Q: What does DFT (LDA) give for PbHfSi$_4$N$_8$ [R3m] (remark: doubtful: it includes the strain energy of another functional's geometry)?
A: The excess enthalpy over a mechanical mixture of R3m HfSi$_2$N$_4$ and R3m PbSi$_2$N$_4$ is 51.49 meV/atom.